Formula & Space group & System & Functional & Remark & Result \\
\hline
ordered ZnTe$_{0.5}$Se$_{0.5}$ & P3m1, #156 & Se vacancy (V$_{\mathrm{Se}}$) & r2SCAN+rVV10 with HSE06 band edges & - & transition level above valence band (+2/0) 0.53 eV; transition level below conduction band (+2/0) 0.97 eV \\
BaY$_2$NiO$_5$ & Immm, #71 & (010) slab, terminated by 2 O over BaY$_2$NiO & r2SCAN+U & - & surface energy 1.07 J/m2 \\
MgSnF$_6$ & R$\bar{3}$, #148 & (01$\bar{1}$2) slab, terminated by a half-occupied layer of F over 2 F and MgSn, from the bulk band edges & HSE06 & - & ionization potential 12.58 eV \\
Pt$_3$Pb$_2$Se$_2$ & Cmcm, #63 & (130) slab, terminated by Se (out of Pt$_2$Se) over Pt, Pb, 2 Pt (out of Pt$_2$Se) and Se & r²SCAN & - & work function 4.59 eV \\
NbCoAs & Pnma, #62 & (001) slab, terminated by Nb over As & r²SCAN & - & surface energy 2.07 J/m2 \\
AgGeSiP3 & Cm & Si vacancy & r2SCAN with HSE06 band edges & - & transition level above valence band (0/-1) 0.04 eV; transition level below conduction band (0/-1) 0.27 eV; transition level above valence band (-1/-2) 0.18 eV; transition level below conduction band (-1/-2) 0.13 eV \\
La$_2$YRhO$_6$ & P2$_1$/c, #14 & Y vacancy (V$_{\mathrm{Y}}$), in the growth regime where the defect forms most readily & r2SCAN with HSE06 band edges & further charges may be stable & formation energy with Fermi level in mid gap -1.54 eV \\
Ti$_3$V$_2$O$_9$ & C2/c, #15 & - & r2SCAN+U & - & nearest neighbours (V–O) 1.88 Å; nearest neighbours (Ti–O) 1.90 Å \\
CoPO3F·3H2O & P-1 & (010) surface, ending in H over H and F & r2SCAN+U+rVV10 & - & cleavage energy 33.8 meV/Å²; tensile surface stress averaged over directions 0.2 N/m \\
SrV$_4$O$_9$ & P4/n, #85 & (111) slab, terminated by O (out of VO$_2$) over O (out of VO$_2$), VO (out of VO$_2$), O, VO (out of VO$_2$) and O & r2SCAN+U & - & filled surface states above valence top 0.58 eV; empty surface states below conduction bottom 0.23 eV; tensile surface stress averaged over directions 0.5 N/m \\
hexagonal Ga$_2$S$_3$ & - & Sm-for-Ga substitution (Sm$_{\mathrm{Ga}}$), Wyckoff position 6a (0.01, 0.33, 0) & r2SCAN with HSE06 band edges & - & zero phonon line (electron capture at charge +1) 2.60 eV; relaxation energy (electron capture at charge +1) 0.66 eV; mean phonon energy (electron capture at charge +1) 31 meV; lower bound on the Huang Rhys factor (electron capture at charge +1) 21.4; classical barrier to nonradiative capture (electron capture at charge +1) 1.43 eV; emission peak if radiative (electron capture at charge +1) 1.94 eV \\
CaVO3 & P-1 & (110) surface, ending in O over O and Ca, from the bulk band edges & HSE06 & - & electron affinity 2.21 eV \\
Zn2SeS & P-4m2 & N on Se's site, in the growth that favours it most & r2SCAN with HSE06 band edges & - & formation energy with Fermi level in mid gap 1.55 eV \\
CaAl$_2$SiO$_6$ & Cc, #9 & F-for-O substitution (F$_{\mathrm{O}}$), Wyck. 4a, frac. coords. 0.37 0.22 0.08, most defect-favoring growth limit & r2SCAN with HSE06 band edges & - & formation energy with Fermi level in mid gap -0.37 eV \\
CoSn$_3$ & Cmce, #64 & Hf in dilute solid solution & r²SCAN & it replaces Sn; with a chemical potential of 0.0 eV for the replaced atom & heat of solution from its element -0.99 eV \\
Co1.5Ru0.5MnSn & Fm-3m & random alloy & r²SCAN & - & volume 13.7 Å³/atom \\
BeSeO$_3$·H$_2$O & P2$_1$2$_1$2$_1$, #19 & N-for-O substitution (N$_{\mathrm{O}}$), Wyckoff position 4a (0.09, 0.09, 0.08) & r2SCAN with HSE06 band edges & - & transition level above valence band (+1/0) 0.41 eV; transition level below conduction band (+1/0) 6.17 eV; transition level above valence band (0/-1) 2.30 eV; transition level below conduction band (0/-1) 4.28 eV \\
SrMgB2O5 & P21/c & (100) surface, ending in O over O and MgB & r²SCAN & - & surface energy 0.64 J/m2 \\
CuInSnSe4 & I-4 & (100) surface, ending in Se over half a plane of Se and CuInSn & r2SCAN+rVV10 & - & surface energy 0.55 J/m2 \\
La$_3$AgSiS$_7$ & P6$_3$, #173 & S on the Si site (S$_{\mathrm{Si}}$) & r2SCAN with HSE06 band edges & - & unpaired electrons (charge +2) 0.00; unpaired electrons (charge +1) 1; unpaired electrons (charge 0) 0.00; unpaired electrons (charge -1) 1; unpaired electrons (charge -2) 0.00 \\
LaIr$_3$Si$_7$ & R$\bar{3}$c, #167 & (0001) slab, terminated by a half-occupied layer of La over 3 Si, from the bulk band edges & r²SCAN & - & ionization potential 3.94 eV \\
GaN & - & defect pair of a Ga interstitial and a C-for-N substitution (Ga$_{\mathrm{i}}$–C$_{\mathrm{N}}$) & HSE06 & the host may rearrange around C_N(+3) & binding energy (positive if they attract) (Fermi level at the valence band's top) 1.11 eV \\
ordered Hg$_{0.5}$Cd$_{0.5}$Te & P$\bar{4}$m2, #115 & Hg on the Cd site (Hg$_{\mathrm{Cd}}$), in the growth regime where the defect forms most readily & r2SCAN+rVV10 with HSE06 band edges & - & formation energy with Fermi level at valence band top (charge +2) 0.67 eV; formation energy with Fermi level at valence band top (charge 0) -0.01 eV \\
AgCd$_2$GaO$_4$ & I$\bar{4}$2m, #121 & (110) slab, terminated by AgGaO$_2$ over O and, on the other side, terminated by O over 2 Cd & r²SCAN & - & mean surface energy 1.04 J/m²; mean tensile surface stress averaged over directions -0.2 N/m \\